{"compound": "SnSi2O6", "space_group": "C2", "method": "DFT-LDA", "calculated energy gap [eV]": 3.1}
{"compound": "InAl3B2N6", "space_group": "P3m1", "method": "HSE06@PBE", "calculated energy gap [eV]": 2.1}